Computed values

When Cr3Si on InP(110) is calculated with r²SCAN, the interface energy is 2.04 J/m².

When NbNi3 on AlGaSb2(001) is calculated with r²SCAN, the interface energy is 0.60 J/m².

When La5Si3 on Si(001), with segregated C is calculated with r²SCAN, the interface energy is 0.16 J/m².

When a lanthanum monosilicide contact on boron phosphide (001) is calculated with r²SCAN, the interface energy is 0.36 J/m².

We ran r²SCAN on a TiNi2Ga contact on 3C-SiC (110) and found that its interface energy is 1.83 J/m².

When a cobalt monosilicide contact on silicon (111), with Ge segregation is calculated with r²SCAN, the interface energy is 1.51 J/m².

We ran r²SCAN on a palladium ditelluride contact on zinc oxide (10-10) and found that its interface energy is 1.18 J/m².

When a TiRh3 contact on O-terminated diamond (001) is calculated with r²SCAN, the interface energy is -4.74 J/m².